First-principles data

NaSmS2 [R-3m], electron transport
functional: HSE
Seebeck coefficient S at T = 600 K and doping concentration 1e+18 cm⁻³: -618 μV/K
Seebeck coefficient S at T = 600 K and doping concentration 1e+19 cm⁻³: -420 μV/K
Seebeck coefficient S at T = 600 K and doping concentration 1e+20 cm⁻³: -228 μV/K
Seebeck coefficient S at T = 600 K and doping concentration 1e+21 cm⁻³: -79 μV/K